compound	case	theory	remark	result
Si$_3$N$_4$-covered Si(001)	N vacancy (charge +1; 4.3 Å into the amorphous Si3N4 from the interface; nearest its centre are Si at 1.6 Å, Si at 1.7 Å and Si at 2.6 Å) in a stack	PBEsol on HSE06 geometries	atoms' shifts narrowly missed their lab check; one small model of the interface	defect-induced initial-state N 1s binding-energy shift for one atom 2.9 Å from the defect center (3rd highest value among 4 site types at that distance) 0.37 eV; change in N 1s binding energy on introducing the defect (initial-state model, single-atom value, 2nd highest among 4 kinds of site 2.9 Å from the defect centre) 0.51 eV; defect-induced N 1s BE shift without final-state effects (one atom 2.9 Å from the defect center, maximum signed value of the 4 site types there) 1.29 eV; defect-induced initial-state N 1s core-level shift for one atom 3.0 Å from the defect center 0.36 eV; defect-induced initial-state N 1s core-level shift for one atom 3.1 Å from the defect center 0.45 eV; initial-state ΔBE(Si 2p) due to the defect (single atom, lower ΔBE of 2 site types 3.3 Å from defect center) 0.61 eV
nitrided SiO2 on the polar faces of 4H-SiC	interstitial H (charge 0; spin moment 1 μB; 1.5 Å into the amorphous SiO2 from the interface at the Si face (0001) of 4H-SiC; nearest its centre are H at 0.0 Å, C at 1.1 Å and H at 1.7 Å) in a stack	PBEsol on HSE06 geometries	atoms' shifts narrowly missed their lab check; one small model of the interface; includes a wider rearrangement of the stack; atoms move off their sites	defect-induced initial-state N 1s core-level shift for one atom 3.7 Å from the defect center -0.53 eV; defect-induced initial-state C 1s core-level shift for one atom 3.9 Å from the defect center 0.07 eV; defect-induced initial-state O 1s core-level shift for one atom 3.9 Å from the defect center 0.01 eV